cerium bismuth aluminum oxide (Ce$_2$BiAlO$_6$) in P4/mmm | DFT (PBE) (remark: doubtful: it includes the strain energy of another functional's geometry) | ΔE$_f$ -2.2 eV/atom
In$_4$Al$_2$P$_3$Sb$_3$ in P3m1 | PBE+D3 | ΔE$_f$ -0.2 eV/atom
NiRhAsBi in P3m1 | PET-OMat-S (machine-learned potential) | ΔE$_f$ -0.1 eV/atom
ruthenium cobalt boride (RuCoB$_2$) in P2$_1$/m | DFT (PBE) (remark: doubtful: it includes the strain energy of another functional's geometry) | ΔE$_f$ -0.2 eV/atom
zirconium molybdenum nitride (ZrMo$_3$N$_4$) in P$\bar{3}$m1 | DFT (r2SCAN) | ΔE$_f$ -0.7 eV/atom
indium aluminum arsenide (In$_2$AlAs$_3$) in P3m1 | SevenNet-l3i5 (machine-learned potential) | ΔE$_f$ -0.3 eV/atom
BaSrHf2S6 in P-6m2 | PET-OMAD-S (machine-learned potential) | ΔE$_f$ -1.8 eV/atom
D03 TaW$_3$ | DFT (PBE) (remark: doubtful: it includes the strain energy of another functional's geometry) | ΔE$_f$ 0.0 eV/atom
Ru2O3 in C2/c | DFT (PBE) | ΔE$_f$ -0.7 eV/atom
B$_4$N$_3$As in Imm2 | PBE+D3(BJ) | ΔE$_f$ -0.2 eV/atom
La3LuO6 in R-3 | SCAN (remark: doubtful: it includes the strain energy of another functional's geometry) | ΔE$_f$ -3.9 eV/atom
magnesium mercury telluride (MgHg$_3$Te$_4$) in Pm | SevenNet-0+D3(BJ) (machine-learned potential) | ΔE$_f$ -0.3 eV/atom
silver hafnium manganese fluoride (Ag$_2$Hf$_2$MnF$_{14}$) in C2/m | PBE+U | ΔE$_f$ -3.1 eV/atom
TiZr2NbSi4 in Pmmm | DFT (LDA) (remark: doubtful: it includes the strain energy of another functional's geometry) | ΔE$_f$ -0.5 eV/atom
GaAl$_3$As$_3$Sb in Imm2 | DFT (PBE) (remark: doubtful: it includes the strain energy of another functional's geometry) | ΔE$_f$ -0.4 eV/atom
niobium zirconium silicide (NbZr$_3$Si$_4$) in Pmmm | PET-OMat-S (machine-learned potential) | ΔE$_f$ -0.5 eV/atom
barium tin oxide (BaSn$_2$O$_3$) in P4/nmm | DFT (LDA) (remark: doubtful: it includes the strain energy of another functional's geometry) | ΔE$_f$ -1.7 eV/atom
InGaSbAs in P3m1 | DFT (PBEsol) | ΔE$_f$ -0.1 eV/atom
C$_2$GeSi in C2/m | PET-OMat-S (machine-learned potential) | ΔE$_f$ 0.7 eV/atom
cubic CoSe2 in Pa-3 | DFT (PBEsol) | ΔE$_f$ -0.4 eV/atom [experimental value: formation enthalpy -92.5 kJ/mol (298.15 K, from cell measurements at 343 to 431 K, electrochemical cell)]
Na$_4$MnTe$_2$Cl$_2$ in I4/mmm | SevenNet-l3i5 (machine-learned potential) (remark: not the ground state) | ΔE$_f$ -1.1 eV/atom
Sb$_2$TaNbTe$_8$, nanosheet | DFT (PBE) (remark: doubtful: it includes the strain energy of another functional's geometry) | ΔE$_f$ -0.1 eV/atom
Sn$_2$Ge$_2$SSe$_3$ in Pm | rVV10 | ΔE$_f$ -0.4 eV/atom
Sr2PbSnO6 in I4/m | DFT (PBEsol) (remark: doubtful: it includes the strain energy of another functional's geometry) | ΔE$_f$ -2.0 eV/atom
MoVTe4 in P-6m2 | rev-vdW-DF2 | ΔE$_f$ -0.3 eV/atom
vanadium zirconium titanium silicide (VZrTi$_2$Si$_8$) in Amm2 | DFT (r2SCAN) | ΔE$_f$ -0.5 eV/atom
tantalum tungsten niobium carbide (Ta$_3$WNbC$_5$) in Imm2 | DFT (PBEsol) | ΔE$_f$ -0.5 eV/atom
LaNi2ZnSi in I4mm | DFT (r2SCAN) | ΔE$_f$ -0.5 eV/atom
scandium chloride (ScCl$_3$) in P6$_3$/m | MACE-MPA-0 (machine-learned potential) (remark: doubtful: it relaxed to a cell whose proportions differ from the given one's by over 8%) | ΔE$_f$ -2.2 eV/atom [experimental value: ScCl3 (R-3): formation enthalpy -943.8 kJ/mol (298 K)]
calcium beryllium germanide (CaBe$_2$Ge$_2$) in P4/nmm | WC | ΔE$_f$ -0.3 eV/atom
cesium barium lead iodide (Cs$_2$BaPbI$_6$) in P4/mmm | MACE-MPA-0+D3(BJ) (machine-learned potential) | ΔE$_f$ -1.6 eV/atom
GaBAsP in R3m | r2SCAN+rVV10 | ΔE$_f$ -0.2 eV/atom